We ran GGA-PBE on ordered RuGe0.75Sn0.25 (space group R3, No. 146) and found that its mean atomic volume is 16 A^3/atom.
We ran GGA-PBE on Mo3RuNi2Si3 (space group P3m1, No. 156) (biaxially strained by +0.5% in the (0001) plane) and found that its mean atomic volume is 15 A^3/atom.